Simulation summary

| Formula | Space group | System | Functional | Remark | Result |
|---|---|---|---|---|---|
| RuO(C2H5)F3 adsorbed on Ru(0001) | - | - | rev-vdW-DF2 | this method missed its lab check | ΔE_f (vs. Ru(s), CH4(g), HF(g), H2O(g), H2(g)) 0.99 eV |
| gaseous Zr(vinyl)Cl3 | - | name: trichloro(vinyl)zirconium | B2GP-PLYP-D3(BJ)//ωB97X-D3(BJ) | not checked against measurements | first vertical ionization energy 10.50 eV; adiabatic ionization energy 9.37 eV; vertical electron affinity 0.56 eV; electron affinity E(optimized neutral) − E(optimized anion) 1.24 eV; VDE of the anion 1.63 eV |
| H interstitial defect near the Al2O3–Al0.25Ga0.75N(0001) interface | - | 1.4 Å into the amorphous Al2O3 from interface 1, the Ga face, (0001), of Al0.25Ga0.75N against Al2O3, bonded to 1 H at charge +1, bonded to 1 Al + 1 Ga at charge -1 | r²SCAN | one site in one model; a metastable level in HSE06; the defect moves or rebonds away from this site; its depth differs with its charge; the same calculation in HSE06 missed its lab check | (0/-1) charge transition level above the VBM of Al0.25Ga0.75N 2.08 eV |
| a free-standing (-111) film of 6 cation layers cut from monoclinic (P21/c) HfO2 | - | bare, doped with 1 Si for Hf per 44 Å² cell, dopants in the middle layers | one-shot HSE06 on r²SCAN+rVV10 orbitals and geometries | not checked against measurements; the k-mesh can miss a band edge | ionisation potential referenced to the higher of the two faces' vacuum levels 7.63 eV; IP (surface with the lower vacuum level) 7.55 eV; depth of the conduction band minimum below the higher of the two surface vacuum levels 2.15 eV; EA (lower-vacuum-level face) 2.07 eV; calculated electronic band gap (counting any surface states) 5.48 eV |
| Mo(C6H6)2(g) + 4 SiHCl3(g) → MoSi2(s) + 2 C6H6(g) + 2 SiCl4(g) + 4 HCl(g) | - | - | RPBE//rev-vdW-DF2 | this method missed its lab check, putting depositions too far uphill | reaction energy (electronic) -0.19 eV; Gibbs free energy of reaction at 200 °C and 1 bar partial pressure of each gas -1.99 eV; Gibbs free energy of reaction at 300 °C and 1 bar partial pressure of each gas -2.35 eV; Gibbs free energy of reaction at 400 °C and 1 bar partial pressure of each gas -2.71 eV |
| a shorted capacitor of polar (Pca21) Hf0.5Zr0.5O2 (111) between Ru(0001) electrodes | - | 6 cation planes thick, ordered alloy, hcp Ru strained to fit the film, abrupt single-domain model, polarization counted from cubic fluorite, with Nb in place of all the outermost cations and 1/2 O added for each outermost cation at its top interface, at the top electrode | PBEsol with a finer k-mesh on r²SCAN+rVV10 geometries | the same calculation in r2SCAN+rVV10 missed its lab check; includes any change in the interface's bonding | change in electron barrier height on polarisation reversal (pointing away from the electrode minus towards it) -0.31 eV |
| amorphous Ga-Zn oxide (Ga:Zn = 5:1) | - | - | r²SCAN | a learned potential made the glass | optical dielectric constant 3.56; density 5.20 g/cm³ |
| NH2-functionalized (101) face of α-cristobalite SiO2 (4.9 groups/nm²) | - | band of the symmetric N-H stretch of hydrogen-bonded NH2 bonded to Si (one mode per cell) at the reacting site after the step N-H* + Hf(NEtMe)4 → N-Hf(NEtMe)3* + HNEtMe, 1.6 nm² cell | rev-vdW-DF2 | one of several forms of this termination; the product may have lower forms | mean bond distance of the stretching bonds 1.024 Å |
| the gas-phase reaction Hf(CF3)(OMe)3 → Hf(OMe)3 + CF3 | - | - | a collision-limit estimate on ωB97M-V//PBE0-D3(BJ) | not checked against measurements | maximum possible log10 k∞ at 200 °C, k∞ in s⁻¹ -16.9; maximum possible log10 k∞ at 300 °C, k∞ in s⁻¹ -10.3; maximum possible log10 k∞ at 400 °C, k∞ in s⁻¹ -5.6 |
| one Mn atom on substrate-free monolayer 1H-WS2 with an isolated O_S point defect in the top S sublayer | - | at the transition state for passing through | r²SCAN+rVV10 | - | shortest manganese–sulfur distance 2.37 Å; sheet deformation energy 4.75 eV |
| amorphous oxide with a metal composition of In:Ga:Zn = 2:2:1 | - | O atom (bonded to 3 In; 3.93 Å from the defect) at interstitial H (charge -1; as H on metal; nearest metals Ga at 1.8 Å, In at 1.9 Å, Ga at 2.8 Å, In at 3.1 Å and In at 3.3 Å) | HSE06 on r²SCAN geometries | such values missed their lab check; a learned potential made the glass; usually not the lowest form at this charge | electric quadrupole coupling constant C_Q of the O-17 nucleus 5.59 MHz |
| gas-phase insertion reaction of SiH2 with WCl5 giving W(SiH2Cl)Cl4 | - | - | collision theory for hard spheres 5 Å across | not checked against measurements; no saddle was found, and the real rate may be far lower; may be far slower at low pressure | upper bound on log10(k_∞/cm³ molecule⁻¹ s⁻¹) at 100 °C -9.4; upper bound on log10(k_∞/cm³ molecule⁻¹ s⁻¹) at 200 °C -9.3; upper bound on log10(k_∞/cm³ molecule⁻¹ s⁻¹) at 300 °C -9.3; upper bound on log10(k_∞/cm³ molecule⁻¹ s⁻¹) at 400 °C -9.2 |
| In(HO2)(H2O)5²⁺ (aq) | - | octahedral, singlet, ligand bound by 1 O, protonated at O; ligand, in any protonation state: peroxide | ωB97M-V/SMD//B3LYP-D4 with no outer waters | - | q_IAO(In) 1.70 e; sum of IAO partial charges over the atoms of the HO2 ligand -0.59 e; average IAO charge per water ligand 0.18 e; highest IAO charge on any H atom 0.448 e |
| reaction RhCp(CO)* → Rh(CO)* + (Cp)* on Rh(211) | - | - | r²SCAN+rVV10//rev-vdW-DF2 | the same calculation in rev-vdW-DF2 missed its lab check; the saddle has no imaginary mode on a rigid slab; the slab's lower magnetic state isn't used | energy barrier for the surface reaction from the adsorbed initial state 0.41 eV |
| beta-silicon nitride | P6_3/m | Pt-for-Si substitution, net spin 1 μB at charge -1 and 0 μB at charge -2 | DD-r²SCAN | the spin is unsure | double acceptor level (-1/-2) above E_v 3.79 eV; double acceptor level (-1/-2) below E_c 3.16 eV |
| amorphous In-Zn oxide (In:Zn = 1:2) | - | Zn atom (bonded to 4 O; 2.94 Å from the defect) at an O vacancy holding one H (charge +1; as H on metal; the missing O was bonded to 2 In and 2 Zn; nearest metals Zn at 1.9 Å, In at 2.1 Å, In at 2.3 Å, Zn at 2.9 Å and Zn at 3.5 Å) | r²SCAN | not checked against measurements; a learned potential made the glass; without the cell's charged background, about 0.2 eV higher per unit of positive charge; with the core hole its sign may differ | initial-state Zn 1s core-level binding energy shift relative to the Zn average in the defect-free film 0.12 eV; Zn 1s binding energy shift without final-state effects, relative to the same atom in the absence of the defect -0.05 eV |
| zinc-blende GaP | F-43m | Ti on Ga's site, in its lowest form at each charge | HSE | not checked against measurements | principal value of the isotropic elastic dipole tensor, P, for q = -1 and E_F = E_VBM (positive = expansive) 3.8 eV |
| naldrettite (Pd2Sb) | - | r2SCAN structure, axes a < c < b | PBEsol + Boltzmann transport with a constant relaxation time | the same calculation in r2SCAN missed its lab check on Hall coefficients for a constant mean free path; a component's sign depends on the scattering that is assumed | low-field ordinary Hall constant at 295 K for a field applied along the a direction (positive if hole-like) -12.3 ×10⁻¹⁰ m³/C; ordinary R_H (B ∥ b, B → 0, 295 K) 1.65 ×10⁻¹⁰ m³/C; ordinary weak-field Hall coefficient at 295 K with the field along the c axis (negative for electron-like carriers) -2.67 ×10⁻¹⁰ m³/C; orientationally averaged weak-field ordinary Hall coefficient at 295 K -4.44 ×10⁻¹⁰ m³/C |
| P42/nmc tetragonal ZrO2, Al on 6.25% of cation sites, compensating O vacancies on 1.56% of O sites | - | clamped to the polar phase's (111) plane at 0% biaxial strain, in its own lowest orientation, one quasi-random Zr30Al2O63 cell | r²SCAN | the same calculation in r2SCAN+rVV10 missed its lab check | relative energy with respect to the ferroelectric Pca2_1 film 3.2 meV per formula unit |
| gaseous PdF4 | - | name: palladium tetrafluoride | PBE0-D3(BJ)//ωB97X-D3(BJ) | not checked against measurements | vertical electron affinity 5.43 eV; electron affinity E(optimized neutral) − E(optimized anion) 5.91 eV; VDE of the anion 6.05 eV |
| near-interfacial V_O in an amorphous HfO2/InGa3Zn2O8 bilayer, both layers amorphous | - | 0.7 Å into the amorphous InGa3Zn2O8 from interface 2, at a site bonded to 1 Ga + 1 Hf + 1 Zn | HSE | one site in one model; one charge is only metastable; not converged with the cell's size; a lower structure may be missing; this method missed its lab check; includes rebonding | E − E_V of amorphous InGa3Zn2O8 for the vertical +1 → +2 transition 1.60 eV; Franck-Condon shift in the final state of the +1 → +2 charge transition 2.31 eV; offset ΔQ of the potential energy minima in the configuration coordinate diagram, +2/+1 24.2 amu^½ Å |
| low-density amorphous structure of InGaZnO4 at 5.24 grams per cubic centimetre | - | Ga atom (bonded to 4 O; 3.98 Å from the defect) at interstitial H (charge +1; as a hydroxyl; nearest metals Ga at 2.4 Å, Ga at 2.5 Å, Zn at 2.9 Å, Zn at 3.1 Å and Ga at 3.2 Å) | HSE06 on r²SCAN geometries | such values missed their lab check; a learned potential made the glass | ⁷¹Ga C_Q -35.8 MHz |
| a Ge dangling bond (backed by two Si and one Ge) near the interface of SiO2 on relaxed Si0.25Ge0.75(001) | - | 0.9 Å into the Si0.25Ge0.75 from interface 1 | TASK | one site in one model; shallow levels aren't counted | equilibrium charge state with E_F = E_VBM of Si0.25Ge0.75 0.00 e; equilibrium charge state with E_F at the conduction band edge of Si0.25Ge0.75 -1 e |
| one K atom on a suspended graphene membrane with a four-atom pore made by removing one C and the three atoms bonded to it | - | at the transition state for passing through | r²SCAN+rVV10 | the spin state depends on the k-mesh | atomic moment of potassium by Hirshfeld analysis 0.01 μ_B; N↑ − N↓ 0.93 μ_B |
| Nb + OH dissociation channel of the isolated Nb(OH) molecule | - | - | PBE0-D3(BJ)//ωB97X-D3(BJ) | not checked against measurements | bond dissociation energy (BDE) at 0 K 4.58 eV |
| BuSH adsorbed on bare α-MoO3(010) | - | coverage 0.77 per nm², intact | r²SCAN+rVV10 | the gap nearly closes, so it's sensitive to the cell and method | Bader charge on the adsorbate (net, positive for electron loss) 0.13 e; adsorbate-induced shift of the vacuum level -0.51 eV |
| CH4 adsorbed on bare InP(110) | - | coverage 0.68 per nm², intact | HSE06-D3//r²SCAN+rVV10 | the same calculation in r2SCAN+rVV10 missed its lab check | adsorbate binding energy E_b (more negative = stronger binding) -0.25 eV |
| Ti-substituted Pca2₁ ZrO2, 6.25% of cation sites | - | clamped to the polar phase's (001) plane at +3% biaxial strain, in its own lowest orientation, one quasi-random Zr30Ti2O64 cell | r²SCAN | not checked against measurements | smallest pseudocubic lattice constant 4.983 Å; middle pseudocubic lattice parameter 5.204 Å; long-axis lattice parameter of the pseudocubic cell 5.446 Å |
| the reaction SiBr* → Br* + Si* on Si/Ti-terminated C54-TiSi2(131) (axes a < b < c) | - | - | r²SCAN+rVV10//rev-vdW-DF2 | not checked against measurements | ΔE_r (each adsorbed species calculated separately) -1.57 eV |
| SiCl3CH3* dissociation to SiCl2CH3* + Cl* at the (110) surface of tungsten | - | - | harmonic transition-state theory on RPBE//rev-vdW-DF2 | - | log10 of the reverse reaction rate per site in s⁻¹ at unit coverages and 300 °C -8.9; log10 of the reaction probability per gas-surface collision at 300 °C -11.6 |
| single oxygen vacancy with an added NH unit near the amorphous Al2O3/amorphous InGaZnO4 heterointerface | - | 5.1 Å into the amorphous Al2O3 from interface 1 | TASK | one site in one model; a metastable level in HSE06; the glass itself may hold the carrier; the passivant doesn't stay bonded at the defect; the same calculation in HSE06 missed its lab check | E(+2/+1) − E_V, with E_V of amorphous InGaZnO4 0.54 eV |
| unsupported (100) nanosheet comprising 4 cationic layers of orthorhombic Pca21-ZrO2 | - | polar axis c, bare | r²SCAN+rVV10 | the same calculation in HSE06 missed its lab check; it may have no barrier to the lower form; only metastable; the k-mesh can miss a band edge | IP (bulk VBM, higher-vacuum-level side) 8.05 eV; ionisation energy from the bulk band edge (face with the lower vacuum level) 7.71 eV |